Simulation summary

theta-Al2O3 (C2/m), Si on Al's site, on the Al site with 4 O neighbours at a mean 1.77 Å, net spin 0 μB at charge +1 and 1 μB at charge 0 by HISS (remark: one charge is never the lowest (negative U)) → mass-weighted displacement ΔQ between charge states +1 and 0 2.34 amu^½ Å, largest single-atom relaxation between charge states +1 and 0 0.23 Å
the reaction MoF5* + SiCl3* → MoF4* + SiCl3F* on Si-terminated Mo5Si3(110) by rev-vdW-DF2 (remark: this method puts whole depositions too far uphill) → reaction energy at infinite separation of the adsorbed species 0.53 eV